Computed values

crystal, space group, system, theory, formation energy from the elements [eV/atom], measured
Na7Mn2Cl8F3, "Pmm2, no. 25", -, r2SCAN+U, -2.2, -
Ba3Zr2Os2O12, P-4m2, -, DFT-r2SCAN, -2.7, -
NaSnSb, "P6_3mc, no. 186", -, DFT-r2SCAN, -0.3, -
Pt2TiSi, "Cmcm, no. 63", no spin, DFT-r2SCAN, -0.9, -
V2O(PO4), I41/amd, -, r2SCAN+rVV10, -2.6, -
CsAg3TiO4, P-43m, -, r2SCAN+rVV10, -1.3, -
yttrium fluoroselenide, "P6_3/mmc, no. 194", -, DFT-r2SCAN, -3.1, -
Cs3TlF6, R-3c, -, DFT-r2SCAN, -2.6, -
lithium phosphate monobasic, "C222, no. 21", -, r2SCAN+D4, -1.9, LiH2PO4 (Pna21): formation enthalpy -1586.6 kJ/mol (298 K)
Mn3Co4Sn, "Im-3m, no. 229", -, DFT-r2SCAN, -0.1, -
Na2PdC2, "P-3m1, no. 164", -, r2SCAN+rVV10, 0.0, -
Cs2InCrCl6, Fm-3m, -, r2SCAN+U+rVV10, -1.7, -
LaPtP, "P-6m2, no. 187", -, DFT-r2SCAN, -1.5, -
Rb3AuSn4, Pmmn, -, DFT-r2SCAN, -0.4, -
NiMnFe3VO8, P-1, -, r2SCAN+U, -1.8, -
arsenic(III) oxide, "P4_122, no. 91", -, r2SCAN+D4, -1.1, "As2O3 (monoclinic, P21/c): formation enthalpy -156.29 kcal/mol (298 K)"
rhenium dinitride, "P2_1/c, no. 14", -, DFT-r2SCAN, 0.8, -
LaIr3Zn4, "P4/mmm, no. 123", -, DFT-PBE, -0.3, -
Na2Mn(SO4)F2, "C222_1, no. 20", -, DFT-r2SCAN, -2.2, -
LaRuSb, "P2_13, no. 198", -, DFT-r2SCAN, -0.6, -
TlCu4Br5, "I-4, no. 82", -, r2SCAN+rVV10, -0.4, -
lithium perrhenate, "F-43m, no. 216", -, DFT-PBE, -1.9, LiReO4 (phase not stated): formation enthalpy -253.4 kcal/mol (298 K)
FrFeCoAs2, "P4/nmm, no. 129", -, DFT-r2SCAN, -0.3, -
Li3GdRh5B, "P2/m, no. 10", -, DFT-r2SCAN, -0.3, -